Simulation summary

ZnBa2O2Te in P4/mmm, no. 123
functional: DFT (r2SCAN)
E_f: -2.13 eV atom⁻¹

PbSb2O6-type strontium metaantimonate in P-31m, no. 162
functional: DFT (r2SCAN)
E_f: -2.08 eV atom⁻¹

Pd4Zr8H in P-42m, no. 111, no spin
functional: DFT (r2SCAN)
E_f: -0.51 eV atom⁻¹

PdB in P6_3/mmc, no. 194
functional: DFT (PBE)
E_f: -0.05 eV atom⁻¹

Ga2NiY in Cmcm, no. 63
functional: DFT (r2SCAN)
E_f: -0.69 eV atom⁻¹

La2Ru2Rh in Cmce
functional: r2SCAN+rVV10
E_f: -0.28 eV atom⁻¹

ScCa3Ge4 in Pmm2, no. 25
functional: DFT (r2SCAN)
E_f: -0.72 eV atom⁻¹

Ta3Ca2Li2O10 in I4/mmm, no. 139
functional: DFT (r2SCAN)
E_f: -3.04 eV atom⁻¹